PBE+rVV10L run on (010) Ga surface in Cmce, #64, 15.5-Å-thick slab finished: WF = 4.58 eV [measured: Ga (Cmce): work function 4.32 eV (polycrystal, photoelectric effect)]
DFT-PBE run on (0001) Fe4CoNi2 surface in R-3m, #166, 17.2-Å-thick slab finished: WF = 3.91 eV
DFT (LDA) run on NbSTe in R3m, #160, freestanding sheet, 1 monolayer (remark: doubtful) finished: WF = 5.14 eV
DFT-PBEsol run on (101) WMoSi4 surface in P4/mmm, #123, 5.9-Å-thick slab finished: WF = 5.02 eV
DFT-PBE run on ZrTe2 in P-3m1, #164, freestanding sheet, 5 monolayers finished: WF = 4.81 eV
DFT-PBEsol run on ScBSe3 in I-4m2, (100) surface, 5.4 Å film finished: WF = 4.83 eV
DFT (r2SCAN) run on (001) rutile-type RuO2 surface, 10.8-Å-thick slab finished: WF = 4.38 eV [measured: RuO2 (tetragonal, P42/mnm): work function 5.2 eV]
DFT-PBE run on (110) Nb3Al8 surface in C2/m, #12, 7.1-Å-thick slab finished: WF = 4.19 eV